CdBeSe2 (space group Pna21, #33), Cd on the Se site, site 4a at 0.05 0.6 0.66, in the growth that favours it most by r2SCAN with HSE06 band edges => formation energy E_f of the defect with charge +2 for a Fermi level at the top of the valence band -0.48 eV, formation energy E_f of the defect with charge +1 for a Fermi level at the top of the valence band 1.10 eV, formation energy E_f of the defect with charge 0 for a Fermi level at the top of the valence band 3.01 eV, formation energy E_f of the defect with charge -1 for a Fermi level at the top of the valence band 5.51 eV, formation energy E_f of the defect with charge -2 for a Fermi level at the top of the valence band 8.85 eV, formation energy E_f of the defect with charge -3 for a Fermi level at the top of the valence band 12.05 eV